DFT results

We ran PBEsol on CrNi3 (Pmmm) ((001) plane strained biaxially by +0.5%) (remark: doubtful: the cells may be in different spin or electronic states, so their differences needn't come from the stated change) and found that its density of states within about 0.2 eV of the Fermi energy is 1.319 states/eV per atom.
When CoInNiSb (Pmma) (biaxially strained by +3% in the (100) plane, cell otherwise fixed) is calculated with r2SCAN, the density of states within about 0.2 eV of the Fermi energy is 0.571 states/eV per atom, the spin polarisation of the electronic states near the Fermi level is -19.61 % and the maximum site-projected spin moment is 1.334 μB.
We ran HSE06 on Bi3PdSn3 (I4mm) and found that its density of states within about 0.2 eV of the Fermi energy is 0.574 states/eV per atom.
When Rh2CoSi (I4/mmm) is calculated with LDA, the density of states within about 0.2 eV of the Fermi energy is 1.019 states/eV per atom, the mean Fermi speed is 2.583 10⁵ m/s, the spin polarisation of the electronic states near the Fermi level is -19.31 %, the Voigt–Reuss–Hill shear modulus is 94.31 GPa, the modulus of elasticity (Hill average) is 253.1 GPa and the elastic stiffness coefficient c11 is 322.8 GPa.
We ran r2SCAN on C4CrHfZr2 (C2/m) and found that its density of states within about 0.2 eV of the Fermi energy is 0.259 states/eV per atom, its spin polarisation of the electronic states near the Fermi level is 53.42 % and its maximum site-projected spin moment is 2.163 μB.
When CsLaSTe (R3m) is calculated with SevenNet-0 (machine-learned potential), the volume is 38.6 Å3/atom.
When Ni2SSe (P4_2/mcm) is calculated with PBEsol+DMFT, the theoretical band-gap energy is 0.00 eV.
When Hg5Se3Te2 (Imm2) (external pressure of 4 GPa) is calculated with r2SCAN, the volume is 29.5 Å3/atom.